Task: estimate the r2SCAN result for Li5AsSe4 in P21/m.
Answer: magnetization M 0.00 μB per atom

Q: What does r2SCAN+U give for the lithium iron oxide Li5Fe3O8 in R-3m?
A: The atomic volume is 8.7 Å³/atom.

Q: What does PBEsol give for the hafnium tantalum gallium carbide HfTaGaC in R3m?
A: The magnetization M is 0.00 μB per atom.

Task: estimate the optB86b-vdW result for HoLuO3 in R32.
Answer: D_calc 9.23 g cm⁻³ and energy relative to the most stable decomposition products 41 meV/atom

Task: estimate the r2SCAN result for intermetallic Ta6MnNi2 in I4/mcm (no spin).
Answer: shear elastic modulus 68 GPa and Young's modulus 185 GPa

Q: What does r2SCAN+rVV10 give for Li7AsSe2 in I4/mmm?
A: The D_calc is 2.86 g cm⁻³, the energy relative to the most stable decomposition products is 29 meV/atom and the cohesive energy of the solid is 3.13 eV/atom.

Q: What does r2SCAN+rVV10 give for AgHgOBr in P21/c?
A: The energy relative to the most stable decomposition products is 48 meV/atom.

Task: estimate the r2SCAN result for SrMnGe in P4/nmm.
Answer: D_calc 4.94 g cm⁻³, energy relative to the most stable decomposition products -67 meV/atom and cohesive energy of the solid 3.54 eV/atom

Task: estimate the r2SCAN result for Ti2CN in I41/amd.
Answer: D_calc 5.16 g cm⁻³, energy relative to the most stable decomposition products -22 meV/atom, cohesive energy of the solid 6.95 eV/atom and Fermi-level density of states 0.31 per eV per atom

Task: estimate the PBE result for ScNi3Si2 in P6/mmm.
Answer: D_calc 5.80 g cm⁻³, cohesive energy of the solid 5.28 eV/atom and Fermi-level density of states 0.82 per eV per atom

Task: estimate the r2SCAN+rVV10 result for RhTeCl in P21/m.
Answer: atomic volume 23.3 Å³/atom

Q: What does r2SCAN give for LiFeMoO4Cl in P21/m?
A: The D_calc is 3.55 g cm⁻³, the energy relative to the most stable decomposition products is 20 meV/atom and the cohesive energy of the solid is 5.01 eV/atom.